DFT results

Task: estimate the r²SCAN molecular dynamics result for the recoil ejection of SiCl3 from the surface of α-quartz SiO2(0001), geminal silanol density 9.7 nm⁻², OH-to-Cl conversion 9.7 nm⁻² (15.58 eV center-of-mass recoil of SiCl3 along the outward normal, with its Si atom 1.94 Å below the highest atom and 1 Si-O bond to the substrate, cell area 1.44 nm², T = 0 K, one trajectory).
Answer: upward displacement of the SiCl3 after 12.5 fs 0.58 Å, upward displacement of the SiCl3 after 24.04 fs 1.07 Å, upward displacement of the SiCl3 after 36.37 fs 1.53 Å, upward displacement of the SiCl3 after 52.99 fs 2.04 Å, upward displacement of the SiCl3 after 72.79 fs 2.51 Å and upward displacement of the SiCl3 after 111.79 fs 3.00 Å